compound; system; method; remark; result
amorphous InGaZnO4; "O atom (bonded to 2 In and 1 Ga; 3.63 Å from the defect) at an O vacancy holding two H (charge +2; as one H on metal and a hydroxyl; the missing O was bonded to 2 Ga and 1 Zn; nearest metals Ga at 2.0 Å, Zn at 2.1 Å, Ga at 2.5 Å, Ga at 3.1 Å and In at 3.4 Å)"; r2SCAN meta-GGA; "such values missed their lab check; a learned potential made the glass"; "oxygen-17 quadrupolar coupling C_Q 5.56 MHz; asymmetry parameter η of the electric field gradient tensor 0.24"
In-Ga-Zn oxide (amorphous, 2:1:2 metal atomic ratio); "O atom (bonded to 4 In; 3.62 Å from the defect) at interstitial H (charge -1; as H on metal; nearest metals Zn at 1.8 Å, In at 1.8 Å, Zn at 3.0 Å, Ga at 3.0 Å and In at 3.0 Å)"; LAK on r²SCAN geometries; "such values missed their lab check; a learned potential made the glass; usually not the lowest form at this charge; includes a lasting rearrangement of the glass"; oxygen-17 quadrupolar coupling C_Q -2.80 MHz